formula	space group	theory	remark	result
Al3 B1 C1	P6₃/mmc	r2SCAN + SOC	The undoped crystal's own electrons and holes change the coefficient by 10 μV/K or more up to 10¹⁸ per cm³ at 600 K and up to 10¹⁹ at 900 K, and the second set's often at heavier doping and lower temperature too. Those values hang on the gap, and on giving electrons and holes the same relaxation time. r2SCAN usually makes a gap too narrow. HSE06 gives these bands a gap of 0.99 eV	intrinsic σ/τ at room temperature 4.7e-06 ×10¹⁸ per Ω m s
N2 S2 Sn1	C2/m	r2SCAN + SOC	-	undoped electrical conductivity over relaxation time along the best-conducting direction at 900 K 0.00025 ×10¹⁸ per Ω m s; second-largest principal value of intrinsic σ/τ at 900 K 0.00023 ×10¹⁸ per Ω m s; electrical conductivity divided by relaxation time (undoped, third-best conducting axis, 900 K) 6.4e-07 ×10¹⁸ per Ω m s
FeAs4	C2/m	HSE06 + SOC	-	electrical conductivity divided by relaxation time (undoped, third-best conducting axis, 300 K) 2e-06 ×10¹⁸ per Ω m s; electrical conductivity divided by relaxation time (undoped, third-best conducting axis, 600 K) 0.0037 ×10¹⁸ per Ω m s; electrical conductivity divided by relaxation time (undoped, third-best conducting axis, 900 K) 0.060 ×10¹⁸ per Ω m s
anorpiment (As₂S₃)	P-1	r2SCAN + SOC	-	undoped electrical conductivity over relaxation time along the best-conducting direction at 900 K 3.5e-05 ×10¹⁸ per Ω m s; second-largest principal value of intrinsic σ/τ at 900 K 2.1e-05 ×10¹⁸ per Ω m s; electrical conductivity divided by relaxation time (undoped, third-best conducting axis, 900 K) 1.6e-05 ×10¹⁸ per Ω m s
Bi3 O12 Sb1 W2	P1	r2SCAN + SOC	-	undoped electrical conductivity over relaxation time along the best-conducting direction at 900 K 5.9e-05 ×10¹⁸ per Ω m s; second-largest principal value of intrinsic σ/τ at 900 K 4.2e-05 ×10¹⁸ per Ω m s; electrical conductivity divided by relaxation time (undoped, third-best conducting axis, 900 K) 2.1e-06 ×10¹⁸ per Ω m s
ordered Sr₃Sb₀.₅P₁.₅	P2₁/m	HSE06 + SOC	-	intrinsic σ/τ at 600 K 2.8e-05 ×10¹⁸ per Ω m s
PbCl2-type ThS₂	-	r2SCAN + SOC	-	intrinsic σ/τ at 600 K 7.9e-06 ×10¹⁸ per Ω m s
alpha-SnS	-	HSE06 + SOC	-	intrinsic σ/τ at room temperature 4.7e-06 ×10¹⁸ per Ω m s
CdC₆O₄Cl₂·3H₂O	C2/c	r2SCAN + SOC	The undoped crystal's own electrons and holes change the coefficient by 10 μV/K or more up to 10¹⁸ per cm³ at 900 K, and the second set's often at heavier doping and lower temperature too. Those values hang on the gap, and on giving electrons and holes the same relaxation time. r2SCAN usually makes a gap too narrow. HSE06 gives these bands a gap of 2.11 eV; The holes are so heavy that they may hop rather than move in bands, which the calculation assumes	undoped electrical conductivity over relaxation time along the best-conducting direction at 600 K 2.1e-05 ×10¹⁸ per Ω m s; second-largest principal value of intrinsic σ/τ at 600 K 1.4e-05 ×10¹⁸ per Ω m s; electrical conductivity divided by relaxation time (undoped, third-best conducting axis, 600 K) 9.3e-06 ×10¹⁸ per Ω m s
Sr3BN3	P4/mmm	HSE06 + SOC	-	intrinsic σ/τ at 600 K 1.9e-05 ×10¹⁸ per Ω m s
ThGa2	P6/mmm	HSE06 + SOC	-	intrinsic σ/τ at room temperature 140 ×10¹⁸ per Ω m s; intrinsic σ/τ at 600 K 140 ×10¹⁸ per Ω m s; intrinsic σ/τ at 900 K 140 ×10¹⁸ per Ω m s
orthorhombic Sb2Se3	Pnma	HSE06 + SOC	-	intrinsic σ/τ along the a axis at 600 K 6.3e-06 ×10¹⁸ per Ω m s; intrinsic b-axis conductivity per unit relaxation time (σ_b/τ) at T = 600 K 8.5e-05 ×10¹⁸ per Ω m s; intrinsic c-axis conductivity normalised by the relaxation time τ at 600 K 3.5e-05 ×10¹⁸ per Ω m s